Calculated properties

the gas-phase ion-pair formation e⁻ + c-C4H8 → C4H7⁺ (SMILES [CH]1CCC1) + H⁻ + e⁻, parent molecule: cyclobutane by ωB97M-V//ωB97X-D3(BJ) (remark: not checked against measurements) => thermodynamic threshold (T = 0 K) 10.28 eV